Formula & Symmetry & Case & Method & Calculated energy band gap [eV] \\
\hline
magnesium pyrophosphate (Mg₂P₂O₇) & P2₁/c, No. 14 & at the lattice parameters of Fe₂P₂O₇ & SCAN & 6.00 \\
Pb₂S₂Se₂SnZn & Pm, No. 6 & - & N12-SX & 0.36 \\
Ca4MgCdP2As2 & Cm & +1% biaxial strain in the (001) plane & SCAN & 1.64 \\
Al₄CCl₆O & R3m, No. 160 & - & rev-vdW-DF2 & 2.38 \\
BaBi₂Ge & Cmcm, No. 63 & - & r2SCAN & 0.00 \\
BePb₃STe₃ & R3m, No. 160 & - & HISS+SOC & 1.02 \\
AgCuP₂Rb₄ & C2/m, No. 12 & C2/m atomic arrangement with 33% mixed pairs & LDA & 0.87 \\
magnesium indium telluride (MgIn₂Te₄) & Ama2, No. 40 & - & sX-LDA & 0.91 \\